cubic La1 Ni1 Sb1 [F-43m] by DFT (r2SCAN) → magnetization M 0.00 μ_B/atom
monoclinic Cr1 O5 P1 Zn1 [C2/c] by hybrid DFT (HSE06) → magnetization M 0.00 μ_B/atom
Ba2CaSbO5F [I4mm] by DFT (r2SCAN) → magnetization M 0.00 μ_B/atom
monoclinic Ag2 Ga2 S3 Te1 [C2] by DFT (r2SCAN) → magnetization M 0.00 μ_B/atom